## rock-salt cesium fluoride (100) (Fm-3m, #225), CsF termination above CsF, from the bulk band edges
HSE06 results
IP: 6.86 eV

## wurtz-stannite Cu2HgSiS4, Cu(i) diffusion, ion charge: 1, path: the easiest
HSE06 on a learned potential's paths results
activation energy for migration: 0.25 eV

## pyrochlore lanthanum hafnium oxide, H in an interstitial position (H(i))
r²SCAN with HSE06 band edges results
(+/-) charge transition level above the VBM: 3.50 eV
(+/-) charge transition level below the CBM: 2.49 eV

## triclinic silver(II) hexafluoroantimonate (001) (P-1, #2), F termination above F and SbF, from the bulk band edges
HSE06 results
remark: The electron affinity lies outside the usual range, so it may be wrong
IP: 11.67 eV

## V0.25Al1.75O3 (R-3c), random alloy
r²SCAN+U results
average V–O nearest-neighbor distance: 2.00 Å
average Al–O nearest-neighbor distance: 1.92 Å

## ZnAlAsS (R3m), (11-20) surface, ending in ZnAlAsS over ZnAlAsS
r²SCAN results
direction-averaged surface stress (tensile positive): 0.4 N/m

## rhombohedral K2LiAlH6 (R-3m, #166), hole trapped by its own lattice distortion
r²SCAN results
E_trap: 0.03 eV
height of the level above the top of the valence band: 0.76 eV
lattice distortion energy: 0.73 eV

## magnesia, pair made of Al incorporated on the Mg sublattice and Al incorporated on the Mg sublattice (Al(Mg)–Al(Mg))
PBE0 results
binding energy (positive if bound) for Al(Mg) (q = +1) + Al(Mg) (q = +1) -> (Al(Mg)-Al(Mg)) (q = +2): -0.38 eV

## silicon carbide, P(i) diffusion, 3C, q=+1, unpaired electrons: 2
RPA+ on r²SCAN's orbitals results
remark: If the spin changes on the way, to 0 unpaired electrons, the barrier in HSE06 could be as low as 2.20 eV; The program warned of lost_moment; this method missed its lab check
E_mig for diffusion in three dimensions: 2.23 eV

## tetragonal AgIn3P2Te2 (P-4m2, #115), antisite Te on the P sublattice (Te(P))
r²SCAN+rVV10 with HSE06 band edges results
(+/0) charge transition level above the VBM: 0.72 eV
(+/0) charge transition level below the CBM: 0.01 eV

## triclinic Ba2CaReO6 (100) (P-1, #2), BaO2 termination above O and, on the other side, Ca termination above BaO2
r²SCAN results
average surface formation energy: 1.09 J/m²
mean surface stress (fxx + fyy)/2 (tension positive): 1.1 N/m

## cubic bismuth platinate (111) (Fd-3m, #227), 3 O termination above BiPt3, from the bulk band edges
r²SCAN results
E_vac − E_CBM: 3.82 eV

## Hf2SnC MAX phase (P63/mmc), (10-10) surface, ending in Sn (out of Hf2Sn) over 2 Hf (out of Hf2Sn) and 2 C
r²SCAN results
specific surface energy: 1.67 J/m²

## monoclinic AgSnO(PO4) (C2/c, #15), C incorporated on the O sublattice (C(O)), Wyckoff site 8f, x = 0.18, y = 0.42, z = 0.9
r²SCAN with HSE06 band edges results
number of unpaired electrons per defect of charge +1: 1
number of unpaired electrons per defect of charge 0: 2
number of unpaired electrons per defect of charge -1: 1
number of unpaired electrons per defect of charge -2: 0.00

## monoclinic SnTeS4 (P2/m, #10)
r²SCAN+rVV10 results
cell volume per atom: 23.9 A^3/atom

## hexagonal Ba3Sr3Sb2N2 (P6_3/mmc, #194), O incorporated on the Sb sublattice (O(Sb)), Wyckoff position 2a (0, 0, 0)
r²SCAN+rVV10 with HSE06 band edges results
number of unpaired electrons per defect of charge +1: 0.00
number of unpaired electrons per defect of charge 0: 1

## WSSe (P6_3/mmc, #194), randomly mixed alloy
r²SCAN+rVV10 results
ΔE_mix: 2.4 meV atom⁻¹
regular solution parameter Ω: 0.014 eV per shared site
D_calc: 8.38 g cm⁻³
volume expansion relative to Vegard's rule: 0.6 %

## zinc telluride, pair made of N incorporated on the Te sublattice and the Zn vacancy (N(Te)–V(Zn))
HSE06 results
remark: N_Te–v_Zn can rearrange into a lower defect
binding energy (positive if bound) for N(Te) (q = -1) + V(Zn) (q = 0) + h⁺ -> (N(Te)-V(Zn)) (q = 0): 0.34 eV
binding energy (positive if bound) for N(Te) (q = -1) + V(Zn) (q = 0) -> (N(Te)-V(Zn)) (q = -1): 0.00 eV
binding energy (positive if bound) for N(Te) (q = -1) + V(Zn) (q = -1) -> (N(Te)-V(Zn)) (q = -2): -0.14 eV
binding energy (positive if bound) for N(Te) (q = -1) + V(Zn) (q = -2) -> (N(Te)-V(Zn)) (q = -3): -1.21 eV

## rutile titania, Al in an interstitial position (Al(i)), in the growth environment that most promotes this defect
r²SCAN with HSE06 band edges results
remark: further charges may be stable
E_form (EF at midgap): -2.87 eV

## SnGe3Te4 (Pmn21), (110) surface, ending in half a plane of Te over Ge
r²SCAN+rVV10 results
Δz of surface Te (positive away from the slab center): -0.01 Å

## rhombohedral In3GaO6 (R-3, #148), O self-interstitial (O(i)), in the growth environment that most promotes this defect
r²SCAN with HSE06 band edges results
E_form (EF at midgap): 2.84 eV

## half-Heusler ScAuSn (F-43m), Au on Sc's site, in the growth that favours it most
r²SCAN with HSE06 band edges results
E_form (EF at midgap): 1.17 eV

## cubic Y3Au3Bi4 (I-43d, #220), Sm incorporated on the Y sublattice (Sm(Y)), in the growth environment that most promotes this defect
r²SCAN+rVV10 with HSE06 band edges results
defect formation energy ΔHD,q (q = 0, EF = EV): 0.06 eV

## NbAs0.5P0.5 (I41md), random alloy
r²SCAN results
cell volume per atom: 16.8 A^3/atom